First-principles data

At the PET-OMAD-S (machine-learned potential) level, Sn6Se4S (C2) (remark: doubtful: the cell and its end members may not have kept one structure) shows an alloy formation enthalpy from the C2/m parent compounds Sn₆S₅ and Sn₆Se₅ of 0.033 meV atom⁻¹.